Calculated properties

Calculations on orthorhombic Al3NP2 (#44) with PET-OMAD-S (machine-learned potential) yield an atomic volume of 16 Å³ per atom.
Calculations on Ga2BAlN3Sb (Pm) (on the lattice of Ga2BAlN3As) with r2SCAN yield a calculated electronic band gap of 0.0 eV.
Calculations on monoclinic Na2CsSbSeS3 (#8) with PET-OMat-S (machine-learned potential) yield an atomic volume of 32 Å³ per atom.
With optB88-vdW, we obtain for tetragonal Bi2Cd2RbCs (#99) a mean density of states in a window of roughly ±0.2 eV centred on EF of 0.148 states/eV per atom.
Calculations on tetragonal CuTiZr2 (#123) (ε_biax = +1% in the (100) plane) with r2SCAN yield a mean density of states in a window of roughly ±0.2 eV centred on EF of 0.752 states/eV per atom, a mean Fermi speed of 2.915 10⁵ m/s, an energy difference ΔE with respect to the unstrained lattice of 2.286 meV/atom and a mean in-plane normal stress in the tension-positive convention of 1.917 GPa.
Calculations on tetragonal WFeV2 (#123) with PBEsol+SOC (remark: doubtful: it includes the strain energy of another functional's geometry) yield a ΔE_mix vs. Pm-3m VW and Pm-3m VFe of -2.763 meV/atom.
With PBEsol+D3(BJ), we obtain for monoclinic MgB2F8 (#12) a formation energy from the elements of -3.1 eV/atom.
Calculations on triclinic Ga2IClBr4 (#1) with rev-vdW-DF2 yield an atomic volume of 29 Å³ per atom.
With LDA, we obtain for Zr2CS MAX phase (ε_biax = -1.5% in the (10-10) plane) a mean density of states in a window of roughly ±0.2 eV centred on EF of 0.205 states/eV per atom.
With rVV10, we obtain for Cd2Al2Se3Te2 (P-3m1) an elastic stiffness constant C33 of 51.40 GPa, an elastic stiffness constant C44 of 11.08 GPa and a νH of 0.297.
With PBEsol+SOC, we obtain for Mg5TiSn2 (C222) a total magnetic moment per atom of 0.1 μB per atom.
With PBEsol, we obtain for cubic Pb2Pt (#225) an elastic stiffness constant C44 of 10.62 GPa, a νH of 0.410, a polycrystalline longitudinal elastic wave velocity vl of 2.801 km/s, a polycrystalline shear wave velocity of 1.093 km/s and a Debye temperature from elastic constants of 126.1 K.
With LDA (VWN), we obtain for Pt5AlGe (P4/mmm) a mean density of states in a window of roughly ±0.2 eV centred on EF of 0.469 states/eV per atom.
With AFQMC, we obtain for tetragonal KRb3S2 (#115) a cohesive energy Ec of 2.750 eV/atom.
Calculations on MgCd4SeS4 (I-4) with PBEsol yield a polycrystalline shear wave velocity of 1.940 km/s and a Debye temperature from elastic constants of 223.0 K.
Calculations on MgScRuCu (F-43m) with LDA yield an atomic volume of 15 Å³ per atom.
With r2SCAN, we obtain for tetragonal GaLiTe2 (#115) a formation energy from the elements of -0.7 eV/atom.
With optB88-vdW, we obtain for orthorhombic Bi2Sn2Mg (#36) (using the MgSn2Sb2 cell parameters) a mean density of states in a window of roughly ±0.2 eV centred on EF of 0.323 states/eV per atom.
Calculations on trigonal Zn2CdBe3Se6 (#156) with PET-OMat-S (machine-learned potential) yield a polycrystalline shear modulus in the Voigt-Reuss-Hill approximation of 29.92 GPa, a VRH-averaged elastic modulus E of 76.93 GPa, an elastic stiffness constant C11 of 97.15 GPa, an elastic stiffness constant C12 of 39.28 GPa, an elastic stiffness constant C13 of 32.57 GPa and an elastic stiffness constant C33 of 139.9 GPa.
Calculations on monoclinic Zn2AgCuRb2Se4 (#12) with PBEsol yield a polycrystalline shear modulus in the Voigt-Reuss-Hill approximation of 8.08 GPa, a VRH-averaged elastic modulus E of 21.62 GPa, a Γ-point frequency of the computational cell's topmost phonon branch of 314.0 cm⁻¹, a νH of 0.337, a polycrystalline longitudinal elastic wave velocity vl of 2.549 km/s and a polycrystalline shear wave velocity of 1.264 km/s.
Calculations on tetragonal Ga5CoY (#123) with LDA yield a mean density of states in a window of roughly ±0.2 eV centred on EF of 0.265 states/eV per atom.
Calculations on 1T-HfS2 (#164) with evGW0@r²SCAN yield a calculated electronic band gap of 2.1 eV. As measured, HfS2 (P-3m1) has a band gap of 1.96 eV (indirect).
Calculations on CdI2-type CaI2 (#164) with HSE06+D3 yield a Γ-point frequency of the computational cell's topmost phonon branch of 203.0 cm⁻¹.
With r²SCAN+SOC, we obtain for BaCa2Ag (P4/mmm) a formation energy from the elements of -0.1 eV/atom.